DFT results

Q: What does HSE give for Ni₂Pt₂Al₃Si₅ [Fmm2]?
A: The calculated bandgap energy is 0.00 eV.

Q: What does HSE give for a (11-20)-oriented ZrPd₂O₆ surface [P-31m] (10.2 Å film)?
A: The calculated bandgap energy is 1.84 eV.

Task: estimate the SCAN+rVV10 result for the (110) surface of Mg4La2PtAg [Amm2] (9.7 Å film).
Answer: calculated bandgap energy 0.00 eV

Q: What does r²SCAN give for the (100) surface of HfZrTi2As2 [I4mm] (5.6 Å film)?
A: The calculated bandgap energy is 0.00 eV.

Q: What does LDA give for ordered Mg₀.₄Cd₀.₆Se₀.₂Te₀.₈ [R3m]?
A: The calculated bandgap energy is 0.54 eV.

Q: What does HSE give for a (100)-oriented Fe₂NiGa surface [I4/mmm] (6.9 Å film)?
A: The calculated bandgap energy is 0.00 eV.

Q: What does HSE give for a (110)-oriented HfNbMn₂ surface [P4/mmm] (4.3 Å film)?
A: The calculated bandgap energy is 0.00 eV.

Experiment gives bulk CdSe (hexagonal, P63mc) a band gap of 1.8 eV.
Task: estimate the HSE result for a (101)-oriented CdSe surface [P4₂/mnm] (11.2 Å film).
Answer: calculated bandgap energy 2.18 eV